Task: estimate the DFT-LDA result for VYOSe2 (C2/m, #12) (at p = 10 GPa).
Answer: density of states within about 0.2 eV of the Fermi level 0.792 states/eV per atom, spin polarisation near the Fermi level 88.33 % and largest spin moment on one atom 1.717 μB

Q: What does hybrid DFT (HSE06) give for Cs2Ca2AsSb (P4mm)?
A: The theoretical band gap is 2.17 eV.